Computed values

Within DD-r2SCAN, Fe on Zr's site in monoclinic ZrO2 (P21/c) (net spin 5 μB at charge +1 and 4 μB at charge 0) (remark: the spin is unsure; a lower electronic state was found; such values missed their lab check) is found to have an effective phonon energy (charge +1, along the +1/0 configuration coordinate) of 33 meV, a relaxation energy (charge 0, from the geometry of charge +1) of 1.36 eV, a Huang Rhys factor (charge 0, from the geometry of charge +1) of 34, an effective phonon energy (charge 0, along the +1/0 configuration coordinate) of 35 meV and an emission width at 0 K (electron capture at charge +1) of 0.56 eV. A substitutional N impurity at the O site paired with a substitutional Sn impurity at the In site (NO–SnIn) in GaInO4Zn (P2/m, no. 10) (with its cations ordered, on the In site with 6 O neighbours at a mean 2.19 Å and the O site with 3 In + 1 Zn neighbours at a mean 2.12 Å, net spin 2 μB at charge +2 and 1 μB at charge +1, in a metastable form at charge +1) was studied in r2SCAN (remark: one charge is never the lowest (negative U); the pair isn't bound at some charges; one charge would lose its carrier to a band; such values missed their lab check), where its effective phonon energy (charge +2, along the +2/+1 configuration coordinate) equals 21 meV, its relaxation energy (charge +1, from the geometry of charge +2) equals 0.65 eV, its Huang Rhys factor (charge +1, from the geometry of charge +2) equals 17, its effective phonon energy (charge +1, along the +2/+1 configuration coordinate) equals 28 meV and its emission width at 0 K (electron capture at charge +2) equals 0.42 eV. Within HISS, a substitutional S impurity at the O site (SO) in wurtzite OZn (net spin 0 μB at charge +2 and 1 μB at charge +1) (remark: one charge is never the lowest (negative U); one vibration describes it poorly; such values missed their lab check) is found to have an effective phonon energy (charge +2, along the +2/+1 configuration coordinate) of 57 meV and an effective phonon energy (charge +1, along the +2/+1 configuration coordinate) of 33 meV. A substitutional Sc impurity at the La site (ScLa) in A-La2O3 (net spin 1 μB at charge +1 and 0 μB at charge 0) was studied in HSE06 (remark: such values missed their lab check), where its effective phonon energy (charge +1, along the +1/0 configuration coordinate) equals 22 meV, its relaxation energy (charge 0, from the geometry of charge +1) equals 1.10 eV, its Huang Rhys factor (charge 0, from the geometry of charge +1) equals 37, its effective phonon energy (charge 0, along the +1/0 configuration coordinate) equals 24 meV and its emission width at 0 K (electron capture at charge +1) equals 0.46 eV.